Calculated properties

* paraelectric CsH₂O₄P: DFT-r2SCAN avg. distance from P to its 4 NNs 1.544 angstrom
* monoclinic As₃Ga₄In₂P₃ in Cm: DFT-r2SCAN avg. distance from P to its 4 NNs 2.430 angstrom, avg. distance from As to its 4 NNs 2.518 angstrom
* Ga3Al2As4P in Cm: DFT (LDA) avg. distance from P to its 4 NNs 2.362 angstrom, avg. distance from As to its 4 NNs 2.432 angstrom
* triclinic Al₃As₄Ga₂InP₂ in P1: DFT-PBEsol avg. distance from P to its 4 NNs 2.420 angstrom
* Al6SbP2As3 in Cm: DFT-PBE avg. distance from P to its 4 NNs 2.408 angstrom, avg. distance from Sb to its 4 NNs 2.643 angstrom
* monoclinic As₂Ga₂In₄PSb₃ in C2: DFT-PBEsol avg. distance from P to its 4 NNs 2.485 angstrom, avg. distance from As to its 4 NNs 2.604 angstrom
* monoclinic BrPZn₂ in P2: DFT-PBEsol avg. distance from P to its 4 NNs 2.325 angstrom